| crystal | space group | system | functional | remark | result |
|---|---|---|---|---|---|
| ordered Hf0.5Ti0.5O2 | P-4m2 | under 9 GPa | DFT-PBEsol | doubtful | hole effective mass (harmonic mean over directions) 1.091 m_0 |
| tantalum pentoxide | Cmmm | +1% [010] uniaxial strain | DFT (LDA) | - | ΔE vs. the undeformed cell 1.296 meV per atom; longitudinal stress in uniaxial tension (+) or compression (−) 2.990 GPa |
| In3GaSe4 | P3m1 | -1% biaxial strain in the (11-20) plane | PBE+D3(BJ) | - | ΔE vs. the undeformed cell 1.077 meV per atom; mean in-plane stress σ∥ (positive = tensile) -0.590 GPa |
| As6SbSn5 | Cm | -0.5% isotropic strain within the (100) plane | DFT-PBE | - | distance from antimony to the furthest atom in its first coordination sphere 2.801 angstrom; strain component in the direction normal to (100) 0.461 % |
| ordered Li4Ba0.5Sr0.5B2O6 | Cmmm | - | DFT-PBEsol | - | calculated bandgap energy 3.89 eV |
| PbVO3 | P4mm | spins alternating (100) planes | DFT-r2SCAN | - | maximum spin magnetic moment on a single atom 0.977 Bohr magnetons |
| BiGeMgP | R3m | uniaxial ε_[1-100] = +1.6%, ε⊥ = 0 | DFT-PBE | - | nearest-neighbor distance averaged over all atoms 2.713 angstrom; shortest center-to-vertex distance in the Mg coordination polyhedron 2.737 angstrom; distance from magnesium to the furthest atom in its first coordination sphere 2.737 angstrom |
| MoTaW2 | P2/m | +0.75% isotropic strain within the (001) plane | DFT-PBEsol | - | DOS within ~0.2 eV of EF 0.386 states/eV per atom; Fermi-surface average of vF 7.486 10⁵ m/s; ΔE vs. the undeformed cell 2.597 meV per atom; mean in-plane stress σ∥ (positive = tensile) 3.451 GPa |